formula & space group & case & functional & remark & result \\
\hline
stannite-type copper zinc germanium sulfide & - & Mo_{Zn} defect, 1/5 substitution & DFT-LDA & doubtful: the moment doesn't fit the electron count, so bands are partly filled on this k-mesh & net spin moment of the cell 1.73 μB; largest spin moment on one atom 0.929 μB \\
β-Si3N4 & P63/m & Nb substituting for Si, 16.7% Nb & r²SCAN+rVV10 & doubtful & net spin moment of the cell 0.250 μB \\
MnCaCl4 & - & Ga_{Mn} defect in a sheet, 1/6 substitution & r2SCAN meta-GGA & - & net spin moment of the cell 26 μB; largest spin moment on one atom 4.588 μB \\
CsHSe & R3m & V_{H}^{0} defect, 36 atoms per supercell & GGA-PBEsol & - & net spin moment of the cell 1 μB; largest spin moment on one atom 0.771 μB \\
FeNa2Se2 & Ibam & V_{Se}^{0} defect, 30 atoms per supercell & HISS & not the ground state & net spin moment of the cell 22 μB; largest spin moment on one atom 3.552 μB \\
sodium tantalate & Cmcm & Ta_{Na}^{0} defect (4-fold site), 40 atoms per supercell & PBEsol+SOC & doubtful: the moment doesn't fit the electron count, so bands are partly filled on this k-mesh & net spin moment of the cell 1.742 μB; largest spin moment on one atom 1.096 μB; largest orbital moment on one atom, in size 0.289 μB \\
cadmium gallate & P-42m & V_{Cd}^{0} defect, 28 atoms per supercell & PBEsol+SOC & - & net spin moment of the cell 2 μB; largest spin moment on one atom 0.378 μB; largest orbital moment on one atom, in size 0.001 μB \\
RhIr2Cr & I-4m2 & Cr_{Rh}^{0} defect, 32 atoms per supercell & HSE06 hybrid DFT & doubtful & net spin moment of the cell 23.36 μB \\
Zr2MnIn2S6 & C2/m & V_{Zr}^{0} defect, 33 atoms per supercell & r²SCAN+rVV10 & not the ground state; doubtful: the moment doesn't fit the electron count, so bands are partly filled on this k-mesh & net spin moment of the cell 11.22 μB; largest spin moment on one atom 4.083 μB \\
rocksalt niobium carbide & - & Mn_{Nb} defect, 1/16 substitution & HSE06 hybrid DFT & doubtful & net spin moment of the cell 2.973 μB \\
scandium thiophosphate & - & Pb_{Sc} defect in a sheet, 1/6 substitution & optPBE-vdW & - & net spin moment of the cell 1 μB; largest spin moment on one atom 0.130 μB \\
ordered AgInS1.5Te0.5 & C2 & As_{Te} defect, 12.5% As doping & BEEF-vdW & - & net spin moment of the cell 1 μB; largest spin moment on one atom 0.235 μB \\
Sn3TiSSe7 & P3m1 & P_{Se} defect (site 4 of 7), 1/28 substitution & r²SCAN+rVV10 & doubtful: the moment doesn't fit the electron count, so bands are partly filled on this k-mesh & net spin moment of the cell 0.827 μB; largest spin moment on one atom 0.245 μB \\
MoMgN2 & P63/mmc & Na_{Mo} defect, 1/8 substitution & BEEF-vdW & doubtful: the moment doesn't fit the electron count, so bands are partly filled on this k-mesh & net spin moment of the cell 0.894 μB; largest spin moment on one atom 0.214 μB \\
Te4O9 & R-3, rhombohedral & gold atom occupying a tellurium lattice site (6-fold site), 1 in 8 & SCAN+rVV10 & - & net spin moment of the cell 1 μB; largest spin moment on one atom 0.086 μB \\
orthorhombic silicon diselenide & - & vanadium at the Si position, 1/12 substitution & r²SCAN+D3(BJ)-ATM & - & net spin moment of the cell 1 μB; largest spin moment on one atom 1.109 μB \\
tantalum pentoxide & Cmmm & Y_{Ta} defect, 1/8 substitution & GGA-PBEsol & doubtful: the moment doesn't fit the electron count, so bands are partly filled on this k-mesh & net spin moment of the cell 0.945 μB; largest spin moment on one atom 0.181 μB \\
CaLa2RuO6 & P21/c & Ag substituting for Ca, 1 in 4 & EV93 & - & net spin moment of the cell 9.001 μB; largest spin moment on one atom 1.710 μB \\
ordered NbW0.5Mo0.5Se4 & P3m1 & vanadium at the Nb position (site 1 of 2), 1/8 substitution & r²SCAN+rVV10 & doubtful: two programs disagree under rVV10 & net spin moment of the cell 5.578 μB \\
ordered In0.2Al0.8As0.8Sb0.2 & R3m & Cu_{i}^{0} defect, 40 atoms per supercell & HSE06 hybrid DFT & doubtful & net spin moment of the cell 0.250 μB; largest spin moment on one atom 0.042 μB \\
La3ScO6 & Amm2 & N substituting for O (next to 2 Sc), 1 in 18 & vdW-DF-cx & - & net spin moment of the cell 1 μB; largest spin moment on one atom 0.648 μB \\
ordered PbS0.4Se0.6 & C2/m & In_{Pb} defect (next to 6 Se), 1/15 substitution & BLYP & doubtful & net spin moment of the cell 0.324 μB; largest spin moment on one atom 0.080 μB \\
Lu4Sr3O9 & R3 & V_{Lu}^{0} defect (site 4 of 4), 32 atoms per supercell & GGA-PBEsol & - & net spin moment of the cell 3 μB; largest spin moment on one atom 0.374 μB \\
WZn2MgO6 & R3 & Cu_{Zn} defect (3-fold site), 1/8 substitution & r2SCAN meta-GGA & - & net spin moment of the cell 1 μB; largest spin moment on one atom 0.657 μB \\
calcium metavanadate & C2/m & Ge_{O} defect (site 3 of 3), 1/18 substitution & GGA-PBEsol & - & net spin moment of the cell 3.999 μB \\
magnesium orthosilicate & P-3m1 & Rh_{Mg} defect (site 1 of 2), 1/12 substitution & MS2 & - & net spin moment of the cell 1 μB; largest spin moment on one atom 0.882 μB \\
copper(I) tetracyanoborate & P-43m & Hf_{Cu} defect, 1/4 substitution & GGA-PBEsol & - & net spin moment of the cell 1 μB; largest spin moment on one atom 0.179 μB \\
Cu3SrO4 & Cmmm & Ag_{Cu} defect (site 1 of 2), 1/12 substitution & GGA-PBEsol & doubtful & net spin moment of the cell 0.327 μB \\
MoZrO5 & C2/c & N_{O} defect (site 2 of 3), 5% N doping & GGA-PBEsol & - & net spin moment of the cell 1 μB; largest spin moment on one atom 0.411 μB \\
CdAg2GeS4 & Pmn21 & Fe_{Ag} defect, 1/8 substitution & GGA-PBEsol & - & net spin moment of the cell 3.074 μB; largest spin moment on one atom 2.651 μB \\
InSbO3 & - & Ge_{In} defect in a sheet, 1/6 substitution & r2SCAN meta-GGA & - & net spin moment of the cell 1 μB; largest spin moment on one atom 0.292 μB \\
tantalum tetratelluride & C2/c & Co_{Ta} defect, 1/6 substitution & GGA-PBEsol & doubtful: the moment doesn't fit the electron count, so bands are partly filled on this k-mesh & net spin moment of the cell 2.951 μB; largest spin moment on one atom 1.770 μB \\